Calculated properties

ceria (CeO2) (No. 225), interstitial gold (Au_{i}) / G0W0 from r2SCAN + r2SCAN relaxation energies (remark: a lower state may be missing; spin-orbit coupling matters here, and is left out; less sure for a partly filled d or f shell; r2SCAN misplaces the host's 4f levels; an unsure finite-size correction; a charge may not be stable; the host's gap may be too narrow; not converged with the cell's size; not checked against measurements) / transition level (5+/4+) above E_v: 0.31 eV / transition level (4+/3+) above E_v: 0.21 eV
1T-hafnium disulfide, strontium substituting for hafnium (Sr_{Hf}) / DD-RSH-CAM / transition level (2+/0) above E_v: 0.73 eV / transition level (2+/0) below E_c: 1.34 eV / transition level (0/2-) above E_v: 0.97 eV / transition level (0/2-) below E_c: 1.10 eV
added Ag atom in a-ZrSiO4, averaged over the lowest-energy site in each cell / DD-PBE0 on r2SCAN geometries (remark: not checked against measurements; a learned potential made the glass) / double donor level (2+/+) above E_v: 1.06 eV
orthorhombic Sb2Se3 (Pnma), Hf on Sb's site, on the 4c site with 5 Se neighbours at a mean 2.84 Å / HSE06 (remark: spin-orbit coupling matters here, and is left out; less sure for a partly filled d or f shell; this method missed its lab check) / transition level (+/-) above E_v: 1.25 eV / transition level (+/-) below E_c: 0.20 eV